- monoclinic HfO<sub>2</sub>, Cu<sub>i</sub>–N<sub>O</sub>, charge +1, spin 1/2, on the O site with 3 Hf at a mean 2.08 Å, about C1 symmetry, nucleus: Hf with 6 O at 2.05 to 2.23 Å and 1 N at 2.14 Å, 2.9 Å from the atom with the most spin: r²SCAN on HSE06 geometries (remark: hardly checked against measurements for such a metal; the isotropic part lacks core polarization) isotropic component of the ¹⁷⁷Hf hyperfine tensor -6.93 MHz, dipolar ¹⁷⁷Hf hyperfine coupling constant T (A∥ = a<sub>iso</sub> + 2T) -0.16 MHz